crystal & space group & case & theory & remark & substitution energy [eV] \\
\hline
WNi$_{7}$ & P$\bar{6}$m2, no. 187 & Pd dopant on a Ni site (site 3 of 3), 1/21 substitution & hybrid DFT (HSE06) & doubtful: a missing or small moment may come from starting with too little spin, or none & -0.06 \\
TiCu$_{2}$Al & P4mm, no. 99 & Hf dopant on a Ti site (site 2 of 3), 1/12 substitution & PET-MAD-S 1.6 (machine-learned potential) & - & 0.16 \\